{"formula": "a free-standing (011) film of 4 cation layers cut from polar orthorhombic (Pca21) ZrO2", "case": "polar axis c, with 3 H2O taken up on each face and 1 × (H⁺ taken off on the positive face and H⁺ added on the negative face) per 38 Å² cell", "xc": "HSE06 on r²SCAN+rVV10 geometries", "remark": "not checked against measurements; some molecules are loosely bound and turn easily; sensitive to the arrangement of H", "vacuum level at the polarization's positive face minus that at its negative face [eV]": 0.10}
{"formula": "unsupported 5-cation-layer (111) slab cleaved from ferroelectric o-HfO2 (Pca21)", "case": "c-axis polarization, substitution of 2 F for one O on both sides of the slab (2 per side, cell area 45 Å²)", "xc": "r²SCAN+rVV10", "remark": "not checked against measurements; it may have no barrier to the lower form; only metastable", "vacuum level at the polarization's positive face minus that at its negative face [eV]": -1.66, "change in ionisation energy from the bare film (from the bulk band edge, mean of both faces) [eV]": 1.67}
{"formula": "unsupported 5-cation-layer (111) slab cleaved from ferroelectric o-Hf0.5Zr0.5O2 (Pca21)", "case": "P ∥ c, alt. Hf/Zr planes, O swapped for NH on both sides, 4 per side per 45 Å²", "xc": "PBEsol on r²SCAN+rVV10 geometries", "remark": "not checked against measurements; sensitive to the arrangement of H", "vacuum level at the polarization's positive face minus that at its negative face [eV]": -1.55}
{"formula": "(0001) slab in vacuum with 6 cation layers cleaved from bulk wurtzite AlN (space group P6_3mc)", "case": "2×2 slab, positive and negative faces covered with NH2⁻ and H⁺, respectively, at 3 per 33 Å² each", "xc": "LDA on r²SCAN+rVV10 geometries", "remark": "not checked against measurements; sensitive to the arrangement of H", "vacuum level at the polarization's positive face minus that at its negative face [eV]": 1.46}